IrNiSi (P4_2/mmc) by PBEsol+DMFT -> largest local d moment surviving at long times in the paramagnet 0.049 Bohr magnetons, highest instantaneous on-site magnetic moment of the d electrons 0.984 Bohr magnetons, m*/m_band 1.151
Ta2CrCu (Fm-3m) by PBEsol+DMFT -> largest local d moment surviving at long times in the paramagnet 0.150 Bohr magnetons, highest instantaneous on-site magnetic moment of the d electrons 1.752 Bohr magnetons, m*/m_band 1.077
Fe2CoPd3 (P2/m) by PBEsol+DMFT -> largest local d moment surviving at long times in the paramagnet 2.833 Bohr magnetons, highest instantaneous on-site magnetic moment of the d electrons 2.965 Bohr magnetons
RhNi3 (I4/mmm) by PBEsol+DMFT -> largest local d moment surviving at long times in the paramagnet 0.270 Bohr magnetons, highest instantaneous on-site magnetic moment of the d electrons 1.234 Bohr magnetons, m*/m_band 1.812
NbTa2Mo (Fm-3m) by PBEsol+DMFT -> largest local d moment surviving at long times in the paramagnet 0.151 Bohr magnetons, highest instantaneous on-site magnetic moment of the d electrons 1.748 Bohr magnetons, m*/m_band 1.068
Ca2RuIrGaSi (Pmm2) by PBEsol+DMFT -> largest local d moment surviving at long times in the paramagnet 0.000 Bohr magnetons, highest instantaneous on-site magnetic moment of the d electrons 1.388 Bohr magnetons, m*/m_band 1.043
FeTe (iron telluride) (P6_3/mmc) by PBEsol+DMFT -> largest local d moment surviving at long times in the paramagnet 2.138 Bohr magnetons, highest instantaneous on-site magnetic moment of the d electrons 2.509 Bohr magnetons
B19 TiPt (Pmma), +1.5% uniaxial strain along [001] by PBEsol+DMFT -> largest local d moment surviving at long times in the paramagnet 0.213 Bohr magnetons, highest instantaneous on-site magnetic moment of the d electrons 1.613 Bohr magnetons, m*/m_band 1.201